Within DD-PBE0 on HSE06 geometries, Sr<sub>Ga</sub> in hexagonal GaN (charge state +1, S = 1, approximately Cs symmetry) is found to have an integrated spin density summed over all Ga sites of -0.03 electrons, an integrated spin density summed over all N sites of 1.94 electrons and an integrated spin density summed over all Sr sites of 0.09 electrons.

Within HSE, the Sn<sub>Ga</sub>–V<sub>Ga</sub> center in β-Ga<sub>2</sub>O<sub>3</sub> (space group C2/m) (charge state -1, total spin 1/2, on two Ga sites coordinated by 4 and 4 O atoms at average distances of 1.84 and 1.84 Å respectively, approximate point group Cs) (remark: this charge is never the stable one) is found to have an integrated spin density summed over all Ga sites of -0.02 electrons, an integrated spin density summed over all O sites of 1.02 electrons and an integrated spin density summed over all Sn sites of 0.00 electrons.